DFT results

With PBEsol, we obtain for the (110) surface of Ti2MoFe (P4/mmm) (4.3 Å film) a calculated band gap of 0.00 eV.

Calculations on lead on the bismuth site (PbBi) (site 1 of 2) in MgBiO3 (magnesium bismuth oxide) (R3) (7.14% Pb) with SCAN+rVV10 yield a calculated widest gap near the Fermi level of 0.684 eV and a calculated gap between filled and empty levels of 0.000 eV.

With SG4, we obtain for silver on the copper site (AgCu) in intermetallic Hf4RhCu (P4/mmm) (1 in 4) a density of states within about 0.4 eV of the Fermi level of 0.692 states/eV per atom.

Calculations on zirconium on the lanthanum site (ZrLa) (site 1 of 2) in intermetallic La3Ru (Pnma) (4.17% Zr) with optPBE-vdW yield a density of states within about 0.4 eV of the Fermi level of 1.212 states/eV per atom.

With PBEsol, we obtain for the (111) facet of Cs2PoAt6 (Fm-3m) (20.7 Å film) (remark: doubtful: the cell isn't fully relaxed) an electron affinity of 4.54 eV.

Calculations on Mg2BeS2Se (I4mm) with PBEsol yield a lattice constant a of 3.663 Å, a lattice constant c of 15.00 Å, a density of 3.311 g/cm³, a mean distance to the nearest neighbour of 2.371 Å and a mean distance from Be to its 6 nearest neighbours of 2.511 Å.

With r²SCAN, we obtain for Ca2WSeO8 (P2/c) a density of 5.091 g/cm³, a mean distance to the nearest neighbour of 1.842 Å, a lattice constant a of 5.157 Å, a lattice constant b of 11.48 Å, a lattice constant c of 5.189 Å and a β of the conventional cell of 90.01 °.

Calculations on manganese on the ruthenium site (MnRu) in intermetallic RuSn2 (I4/mcm) (1 in 8) with LDA (remark: doubtful: it includes the strain energy of another functional's geometry) yield a substitution energy of 0.81 eV.

Calculations on the (110) facet of intermetallic Mg5ZnGa4 (P4/mmm) (7.0 Å film) with LDA (remark: doubtful: it includes the strain energy of another functional's geometry) yield a surface energy of 0.87 J/m².

With r²SCAN, we obtain for a neutral Tl vacancy in Tl2Fe3S4 (C2/m) (36-atom cell) a density of states within about 0.4 eV of the Fermi level of 0.428 states/eV per atom, a spin polarisation near the Fermi level of -18.03 %, a net spin moment of the cell of 46.53 μB and a largest spin moment on one atom of 3.415 μB.

Calculations on magnesium on the tantalum site (MgTa) in cubic TaC (1 in 16) with r²SCAN (remark: doubtful) yield a density of states within about 0.4 eV of the Fermi level of 0.316 states/eV per atom.

Calculations on the (111) facet of intermetallic TiRh3 (Pm-3m) (8.8 Å film) with optB88-vdW yield a density of states within about 0.2 eV of the Fermi level of 1.026 states/eV per atom.

With vdW-DF-cx, we obtain for a neutral platinum antisite on the palladium site (PtPd) (next to 2 Mg, 8 Pd and 2 Pt) in intermetallic Mg2Pt3Pd8 (P-1) (26-atom cell, from the pure elements) (remark: doubtful: it includes the strain energy of another functional's geometry) a formation energy of -0.03 eV.

Calculations on Ti5Al2CN2 (R-3m) with r²SCAN yield a density of states within about 0.4 eV of the Fermi level of 0.428 states/eV per atom.

With PBEsol, we obtain for aluminum on the boron site (Al_B) in BaB2VO6 (R-3) (1 in 8) a density of states within about 0.4 eV of the Fermi level of 0.312 states/eV per atom, a spin polarisation near the Fermi level of 98.33 %, a net spin moment of the cell of 4 μB and a largest spin moment on one atom of 1.117 μB.

Calculations on the (100) facet of KCd2F5 (potassium cadmium fluoride) (Immm) (5.2 Å film) with HSE06 yield an ionization energy of 8.07 eV.

Calculations on intermetallic HfFe6Zn6 (C2/m) with r²SCAN yield a lattice constant a of 9.783 Å, a lattice constant b of 8.563 Å and a lattice constant c of 4.840 Å.

Calculations on the (110) surface of HfPd2Au (P4/mmm) (9.7 Å film) with HSE12s yield a calculated band gap of 0.00 eV.

With r²SCAN, we obtain for a neutral Zr-on-S antisite in Zr5S2 (P-1) (28-atom cell) a density of states within about 0.4 eV of the Fermi level of 0.711 states/eV per atom.

Calculations on intermetallic NbRhNi4 (F-43m) with r²SCAN yield a density of states within about 0.4 eV of the Fermi level of 1.085 states/eV per atom.

Calculations on germanium on the arsenic site (GeAs) (3-fold site) in Ga2B3N3As2 (Cm) (25% Ge) with r2SCAN+SOC yield a density of states within about 0.4 eV of the Fermi level of 0.038 states/eV per atom.

Calculations on the (110) facet of intermetallic LaScZn2 (P4/mmm) (4.9 Å film) with AM05 yield a density of states within about 0.2 eV of the Fermi level of 1.318 states/eV per atom.

With HSE06, we obtain for a neutral molybdenum vacancy (VMo) in intermetallic HfMoCr4 (F-43m) (24-atom cell) a density of states within about 0.4 eV of the Fermi level of 0.547 states/eV per atom.

With r2SCAN+D3(BJ), we obtain for a sheet of Hf2TaTe6 (C2/m) (1 layer) a formation energy of -0.66 eV per atom.